First-principles data

crystal & space group & case & functional & remark & result & lab value \\
\hline
tetragonal Ge$_3$O$_4$(AsO$_4$) & P$\bar{4}$ & - & r2SCAN meta-GGA & - & V/N 17 Å³/atom & - \\
WMoO6 & Pm & - & r2SCAN+rVV10 & - & enthalpy of formation -2.2 eV atom⁻¹ & - \\
Li2AuSn & F-43m & - & DFT (PBEsol) & - & D$_{calc}$ 8.20 g/cm³; DOS at E$_F$ 0.25 per eV per atom & - \\
beta-MgMoO4 & C2/m & - & r2SCAN+U & - & B$_0$ 94 GPa & - \\
rhombohedral Ca$_3$(BO$_3$)$_2$ & R$\bar{3}$c & - & r2SCAN meta-GGA & - & B$_0$ 97 GPa & - \\
tetragonal Mg$_2$TiWN$_4$ & I$\bar{4}$m2 & - & r2SCAN meta-GGA & - & magnetization M 0.0 μB per atom & - \\
orthorhombic Ni$_2$Al$_3$Ge & Pnma & - & r2SCAN, from the optical spectrum & - & ω$_p$,intra 6.13 eV & - \\
orthorhombic K2NaTeSe2Cl & Amm2 & - & r2SCAN+rVV10 & - & pressure coefficient of the mean refractive index 67.91 10⁻³ per GPa; stress-optical constant C$_{max}$ 89.9 per TPa; largest longitudinal-mode acousto-optic figure of merit 275.80 10⁻¹⁵ s³/kg; largest Brillouin scattering figure of merit n⁷p²/ρv 5264.2 10⁻⁹ m² s/kg & - \\
Pt2Be2Tl & I4/mmm & (112) surface & r2SCAN meta-GGA & - & vacuum work function 3.9 eV & - \\
ottemannite Sn2S3 & Pnma & - & DD-r2SCANH with spin-orbit coupling & - & calculated band gap 1.4 eV & band gap = 1.1 eV \\
tetragonal BePt$_2$S$_3$ & I$\bar{4}$m2 & carriers: both & HSE06 with spin-orbit coupling where it matters, averaged at 300 K, over all directions & - & avg. m$_h$* at the HSE06 level 1.01 m_e & - \\
orthorhombic VO$_2$F & Pmmn & (110) surface & r2SCAN+rVV10 & may be polar & surface energy 1.9 J m-2 & - \\